Computed values

crystal, space group, theory, calculated band gap [eV]
RbLiPb2Te3, R3m, HSE06, 1.9
BeSiP2, No. 115, HSE06, 1.7